Computed values

Ca (calcium), thin film exposing the (0001) face, about 13 Å thick, with strontium in place of the outermost calcium
functional: r²SCAN
work function Φ: 3.07 eV

Ra2ScWO6 (space group Fm-3m), neutral W-on-Sc antisite, 40-atom cell
functional: HSE
mean density of states in a window of roughly ±0.4 eV centred on E$_{F}$: 0.225 states/eV per atom

GePdS$_{2}$Se (space group C2/m, monoclinic), oxygen-on-sulfur substitution (OS) (2-fold site), on 1 of 12 sublattice sites
functional: HSE
calculated largest eigenvalue gap in the neighborhood of the Fermi level: 2.084 eV
calculated energy gap between occupied and unoccupied states: 2.084 eV

Au$_{4}$Mg$_{3}$Y$_{2}$, thin film exposing the (10$\bar{1}$0) face, roughly 8 angstroms thick, using the ordered phase's crystallographic axes, outermost gold atoms replaced by silver
functional: HSE
remark: doubtful
mean density of states in a window of roughly ±0.2 eV centred on E$_{F}$: 0.429 states/eV per atom

HfSe$_{2}$TaTe$_{2}$ (space group P$\bar{1}$, triclinic), neutral selenium-on-tellurium antisite defect (SeTe) (next to 1 Hf and 2 Ta), supercell of 24 atoms
functional: HSE06+D3(BJ)
mean density of states in a window of roughly ±0.4 eV centred on E$_{F}$: 0.359 states/eV per atom

Pt$_{2}$Se$_{8}$SnV (space group C2/m, monoclinic)
functional: DFT-LDA
mean density of states in a window of roughly ±0.4 eV centred on E$_{F}$: 0.480 states/eV per atom
maximum local spin moment: 1.379 μB

CsMg$_{4}$P$_{4}$Rb$_{3}$ (space group I4mm, tetragonal)
functional: TASK
remark: doubtful
hole effective mass m$_{h}$* harmonically averaged over directions: 0.883 m0

thortveitite-type scandium pyrogermanate, (110) surface plane, 15.4 Å thick film
functional: GGA-PBEsol
electron affinity: 3.29 eV